Calculated properties

Within rev-vdW-DF2, cyclo[CH2CH2CH2CH2CH] adsorbed on Sc/Si-terminated ScSi(010) (axes c < a < b) (remark: the program warned about an electronic state) is found to have a shortest C–Sc bond length between adsorbate and surface of 2.43 Å, a shortest H–Sc bond length between adsorbate and surface of 2.14 Å and a longest carbon-carbon bond length in the adsorbate of 1.55 Å.